Calculated properties

6L-WSe$_2$, AbA CaC AbA CaC AbA BcB stacked (registry given bottom first, anions in caps) was studied in DFT (LDA) (remark: not checked against measurements; the LDA lacks long-range dispersion), where its binding energy per pair of adjacent layers equals 12.43 meV/Å².

Within optB86b-vdW, AbA-BcB-CbC-BaB-stacked 4-layer MoSe$_2$ (registry given bottom first, anions in caps) (remark: not checked against measurements; sensitive to the choice of valence shells) is found to have a binding energy per pair of adjacent layers of 25.10 meV/Å².